Calculated properties

| Compound | Case | Theory | Remark | Unrelaxed charge transition level (0 → -1, initial-state geometry) with respect to the valence band top of Si [eV] | E$_{rel}$ (q: 0 → -1, after the vertical transition) [eV] | Unrelaxed charge transition level (-1 → 0, initial-state geometry) with respect to the valence band top of Si [eV] | E$_{rel}$ (q: -1 → 0, after the vertical transition) [eV] | ΔQ (0/-1) [amu^½ Å] |
|---|---|---|---|---|---|---|---|---|
| interstitial H near the interface of SiO2 on Si(001) (model 2) | 1.4 Å into the Si from interface 1, bonded to 2 Si at charge +1, bonded to 1 Si at charge -1 | HSE06 | one site in one model; includes a wider rearrangement of the stack; this method missed its lab check | 1.24 | 0.33 | 0.50 | 0.41 | 2.9 |